Computed values

r2SCAN meta-GGA run on BaPbSiO3(SeO3) in P1 finished: mean atomic volume = 16.6 Å3/atom